Simulation summary

At the RPBE ΔSCF on r2SCAN+rVV10 geometries level, a surface Ti atom (bonded to 5 N, and to C of the adsorbate; 0.1 Å below the adsorbate-free surface's top heavy atom) beside intact adsorbed CH2 on pristine TiN(100) (adsorbed at a surface density of 0.86 × 10¹⁴ per cm²) (remark: its lab check passed, but had no case like this; its calibration, in a metal, may not carry over) shows a core-level Ti 2p3/2 binding energy (from the Fermi level, calibrated to one measured line) of 454.87 eV. According to HSE06 ΔSCF on r2SCAN+rVV10 geometries, a surface Ti atom (bonded to 5 O, and to N of the adsorbate; 1.5 Å below the adsorbate-free surface's top heavy atom; one of 2 alike) beside intact adsorbed Hf(NMe2)4 on hydroxyl-covered anatase TiO2(001) with a terminal OH density of 4.7 × 10¹⁴ cm⁻² (adsorbed at a surface density of 0.78 × 10¹⁴ per cm²) (remark: its lab check passed, but had no case like this; the real surface's full reconstruction is left out; its calibration, in a metal, may not carry over; at best metastable, as a reacted form is lower; less sure, as electrons probably drifted into a level that the hole pulls down; less sure for a transition metal in a compound) has a core-level Ti 2p3/2 binding energy (from the vacuum level of the adsorbate-free surface, calibrated to one measured line) of 463.43 eV.